Calculated properties

Compound & Method & Remark & Metal gate effective work function [eV] \\
\hline
interface between crystalline W3Tc and amorphous Al2O3, with 4.5 O/nm² at the interface & r2SCAN & a learned potential made the glass; this method failed its lab check & 4.609 \\
interface between crystalline Al3Cr and amorphous HfO2 & r2SCAN & a learned potential made the glass; this method failed its lab check & 3.645 \\